Computed values

Compound	System	Theory	Remark	Result
H-terminated Ge(110) (apart from the reaction site)	those unreacted Ge-H bonds that were held in place (9 per cell) around the step SiH2Cl2(g) → SiHCl2* + H* (at two bonded surface atoms (bare Ge and bare Ge)), 1.4 nm² per periodic cell	finite-field PBEsol	not checked against measurements; each bond is taken as a local mode	pre-reaction IR intensity summed over their stretching modes, with the field perpendicular to the surface 133 km/mol
alpha-aluminum oxide	Zn_Al-Zr_Al pair, charge +1, spin 1/2, about C1 symmetry, nucleus: Al with 6 O at 1.85 to 1.96 Å, 1.93 Å from the atom with the most spin	HSE06	the isotropic part lacks core polarization	²⁷Al isotropic hyperfine coupling constant -14.6 MHz; ²⁷Al anisotropic hyperfine constant b (A∥ = a + 2b) 0.87 MHz
short-circuited W(110)/Hf0.5Zr0.5O2(001)/W(110) capacitor with a polar Pca2_1 film	8 cation planes thick, ordered alloy, bcc W strained to fit the film, abrupt single-domain model, polarization counted from cubic fluorite, with Sr in place of all the outermost cations and 1 O removed for each outermost cation at its top interface	LDA on r2SCAN+rVV10 geometries	not checked against measurements	interface-averaged electron Schottky barrier in the up-polarized state minus that in the down-polarized state 0.61 eV
one Na atom on free-standing monolayer 1H-MoS2 with two S vacancies, one in each face and as close as they can be, at 6% biaxial tension	where it lands, in a periodic sheet of 79 atoms	HSE06+rVV10 on r2SCAN+rVV10 geometries	-	E_HOMO vs. vacuum level on the side with the atom -5.67 eV; E_LUMO vs. vacuum level on the side with the atom -4.83 eV